Within HSE06, orthorhombic Sr3PbSe4 in Cmmm, #65 is found to have a calculated min. direct gap of 2.98 eV and a calculated E_gap with SO coupling of 2.58 eV.